DFT results

Q: What does r2SCAN+U fit to orders, mean field give for FeCrO3 (space group R-3) (transition: Curie)?
A: The mean-field Curie temperature from energy mapping is 563 K.

Task: estimate the r2SCAN fit to orders, mean field result for CdZnCr4Se8 (space group F-43m, #216).
Answer: mean-field Curie temperature from energy mapping 247 K

Task: estimate the r2SCAN+U+rVV10 fit to orders, mean field result for Cr2TaO6 (space group Pna21, #33).
Answer: mean-field Curie temperature from energy mapping 707 K

Q: What does r2SCAN+U fit to orders give for KFe3SiO7 (space group P3, #143) (transition: Curie)?
A: The mean-field Curie temperature from energy mapping is 848 K, the Curie–Weiss temperature ΘCW from exchange parameters fitted to magnetic orderings is -844 K, the width of the magnon spectrum from mapping the energies of magnetic orders onto a spin model is 134 meV and the Dsw (energy-mapping method) is 288 meV Å².

Task: estimate the r2SCAN+U fit to orders, mean field result for CdFeF6 (space group C2) (transition: Curie).
Answer: mean-field Curie temperature from energy mapping 36 K

Task: estimate the r2SCAN+U fit to orders, mean field result for TiVF6 (space group P21/c, #14).
Answer: mean-field Curie temperature from energy mapping 74 K

Task: estimate the r2SCAN+rVV10 fit to orders, mean field result for Na3Fe5O8 (space group P-4) (transition: Curie).
Answer: mean-field Curie temperature from energy mapping 1134 K

Task: estimate the r2SCAN+U fit to orders, mean field result for PrMnO3 (space group Pnma, #62).
Answer: mean-field Curie temperature from energy mapping 615 K

Task: estimate the r2SCAN fit to orders, mean field result for KCrTe2 (space group Fd-3m, #227) (transition: Curie).
Answer: mean-field Curie temperature from energy mapping 594 K

Q: What does r2SCAN fit to orders, mean field give for Li4Mn2AgAs3 (space group Imm2, #44) (transition: Curie)?
A: The mean-field Curie temperature from energy mapping is 1226 K.

Task: estimate the r2SCAN+U fit to orders, mean field result for vanadium dioxide (space group Pca21, #29) (transition: Curie).
Answer: mean-field Curie temperature from energy mapping 323 K

Task: estimate the r2SCAN+U fit to orders, mean field result for Cd2Mn3O8 (space group C2/m) (transition: Curie).
Answer: mean-field Curie temperature from energy mapping 96 K

Task: estimate the r2SCAN+U fit to orders result for inverse spinel cobalt ferrite (space group P4122, #91) (transition: Curie).
Answer: mean-field Curie temperature from energy mapping 956 K, Curie–Weiss temperature ΘCW from exchange parameters fitted to magnetic orderings -919 K, width of the magnon spectrum from mapping the energies of magnetic orders onto a spin model 131 meV and Dsw (energy-mapping method) 876 meV Å²
Experiment gives CoFe2O4 (inverse spinel, Fd-3m) a Curie-Weiss temperature of 812 K.

Task: estimate the r2SCAN+U fit to orders, mean field result for NiMnF4 (space group P2/c, #13) (transition: Curie).
Answer: mean-field Curie temperature from energy mapping 103 K

Q: What does r2SCAN+rVV10 fit to orders, mean field give for Li3Cr3V2S8 (space group P-3m1, #164) (transition: Curie)?
A: The mean-field Curie temperature from energy mapping is 761 K.

Q: What does r2SCAN+U fit to orders, mean field give for RbPdCrF6 (space group F-43m, #216)?
A: The mean-field Curie temperature from energy mapping is 230 K.

Q: What does r2SCAN+U fit to orders give for Fe8Ge3O16 (space group P1, #1) (transition: Curie)?
A: The mean-field Curie temperature from energy mapping is 699 K, the Curie–Weiss temperature ΘCW from exchange parameters fitted to magnetic orderings is -280 K, the width of the magnon spectrum from mapping the energies of magnetic orders onto a spin model is 138 meV and the Dsw (energy-mapping method) is 90 meV Å².

Task: estimate the r2SCAN fit to orders, mean field result for AgCr2Se3Cl (space group Ima2, #46).
Answer: mean-field Curie temperature from energy mapping 421 K

Task: estimate the r2SCAN+rVV10 fit to orders, mean field result for LiCrVTe3 (space group R-3, #148) (transition: Curie).
Answer: mean-field Curie temperature from energy mapping 451 K

Q: What does r2SCAN+rVV10 fit to orders, mean field give for cadmium chromium sulfide thiospinel (transition: Curie)?
A: The mean-field Curie temperature from energy mapping is 238 K.

Task: estimate the r2SCAN+U fit to orders, mean field result for KCrF6 (space group R-3, #148).
Answer: mean-field Curie temperature from energy mapping 2 K